First-principles data

rev-vdW-DF2 run on SiHBr2* → SiBr2* + H* on C49 TiSi2(021) (Si-terminated, a < c < b setting) finished: dTS(Si-H), breaking bond = 2.21 angstrom, absolute value of the transition-state imaginary frequency, frozen slab = 212 1/cm, net Bader charge of the adsorbate at the transition state = -0.80 e, zero-point energy correction to the forward activation energy = -0.07 eV